Computed values

Q: What does r²SCAN give for marcasite-type cobalt ditelluride (110)?
A: The E_surf is 0.56 J m-2.

Task: estimate the r²SCAN result for cubic Laves phase LaNi2 (311) (NSP calculation).
Answer: E_surf 1.04 J m-2

Task: estimate the r²SCAN result for Fe2TaAl (01-11) in P3m1.
Answer: E_surf 2.54 J m-2

Q: What does r²SCAN give for PrMn2Si2 (001) in I4/mmm?
A: The E_surf is 1.56 J m-2.

Q: What does r²SCAN give for NbV5C3 (001) in C2/m?
A: The E_surf is 2.75 J m-2.

Task: estimate the r²SCAN result for Mn5Fe3C4 (010) in Amm2.
Answer: E_surf 2.32 J m-2

Task: estimate the r2SCAN+rVV10 result for Zn2SnSb2 (91-1) in C2/m.
Answer: E_surf 0.63 J m-2

Task: estimate the r²SCAN result for Pt3AlO2 (0001) in R-3m.
Answer: E_surf 1.30 J m-2